Within r2SCAN+rVV10, the reaction [CHO2]* + MoCl5 → Cl* + [CHO2]MoCl4 at a full inhibitor layer of HCOOH (bound by HCOOH + OH* → CHO2* + H2O; 4.1 per nm²), less one molecule per cell, on amorphous SiO2 with 4.1 OH per nm² (1.45 nm² cell) (remark: an unconfirmed saddle; one patch of a glass that a learned potential made; the slab has a lower form) is found to have a partial charge of the reacting Si atom at the transition state from Bader analysis of 3.30 e, a partial charge of the reacting O atom at the transition state from Bader analysis of -1.34 e, a partial charge of the reacting Mo atom at the transition state from Bader analysis of 2.16 e and a partial charge of the reacting Cl atom at the transition state from Bader analysis of -0.70 e.